Simulation summary

Within BEEF-vdW, In5P3As2 (R-3m) is found to have a DOS within ~0.2 eV of E_F of 0.488 states/eV per atom.

A (010)-oriented surface of Mg4La2IrRh (No. 38) (4.1 Å thick) was studied in HSE12s (remark: doubtful), where its DOS within ~0.2 eV of E_F equals 0.530 states/eV per atom.

Within DFT (r2SCAN), substitutional copper on the manganese site (site 1 of 2) in Mn4CoNi15 (No. 123) (12.5% Cu doping) is found to have an a of 3.534 angstrom, a unit-cell parameter c of 17.66 angstrom, an average bond length at the dopant site (12 nearest neighbors) of 2.495 angstrom and a per-atom volume change ΔV/V_0 of -0.374 %.

Within hybrid DFT (HSE06), a (10-10)-oriented surface of AuCu5 (No. 189) (7.8 Å thick) is found to have an electron work function of 4.28 eV.

Pt2Ni5Ga2 (No. 12) was studied in MACE-MPA-0 (machine-learned potential), where its mean atomic volume equals 12.6 Å³/atom.

Within SevenNet-l3i5 (machine-learned potential), a (11-20)-oriented surface of Pb2TaRuO6 (No. 148) (5.6 Å thick) is found to have an E_surf of 0.55 J m⁻².

A neutral vacancy on the platinum sublattice in RuPtNiAl3 (No. 99) (24 atoms/cell) was studied in DFT-PBEsol, where its DOS within ~0.4 eV of E_F equals 0.383 states/eV per atom.

Within DFT-PBEsol, Li2Pb2S3 (No. 12) (remark: doubtful) is found to have a low-frequency dielectric constant of 37.8.

A film, in (001) orientation, of TaMo (~11 Å thick ({110} of the parent cubic lattice), outermost Ta replaced by Ti) was studied in DFT (r2SCAN), where its electron work function equals 4.56 eV.

Within rev-vdW-DF2, a neutral vacancy on the vanadium sublattice (site 4 of 7) in V13Pd3 (No. 38) (V-rich limit, 32-atom supercell) (remark: doubtful: it includes the strain energy of another functional's geometry) is found to have an energy of formation of 2.75 eV.

Within DFT-PBEsol, UOTe (No. 129) (remark: doubtful) is found to have a DOS within ~0.4 eV of E_F of 1.692 states/eV per atom and a spin polarization ratio near the Fermi energy of 91.84 %.

Within DFT-PBEsol, LaRh2B2N (No. 139) is found to have a single-crystal elastic constant C33 of 349.2 GPa, a single-crystal elastic constant C44 of 75.80 GPa, a Voigt-Reuss-Hill Poisson ratio ν_VRH of 0.320, an isotropic aggregate V_P of 6.270 km s⁻¹, an isotropic aggregate V_S of 3.228 km s⁻¹ and a Θ_D (elastic) of 465.8 K.

Substitutional arsenic on the sulfur site (site 2 of 4) in Zr2TiSnS8 (No. 10) (1/16 substitution) was studied in HSE06+D3(BJ) (remark: doubtful: it includes the strain energy of another functional's geometry), where its ΔE_sub equals 3.24 eV.

Substitutional germanium on the tungsten site in SrWO4 (No. 15) (1/4 substitution) was studied in DFT-PBEsol, where its net spin magnetic moment per cell equals 2 Bohr magnetons and its maximum spin magnetic moment on a single atom equals 0.418 Bohr magnetons.

Substitutional platinum on the iridium site (site 1 of 2) in BaIr (No. 194) (1/16 substitution) was studied in DFT-PBEsol, where its DOS within ~0.4 eV of E_F equals 1.126 states/eV per atom.

Within PBEsol+DMFT, a (10-10)-oriented surface of Y6MnAs2 (No. 189) (13.5 Å thick) is found to have a maximum dynamically screened moment of a d shell in the paramagnetic state of 1.845 Bohr magnetons, a largest instantaneous d-shell moment m_inst of 2.805 Bohr magnetons and a mass enhancement factor of 1.393.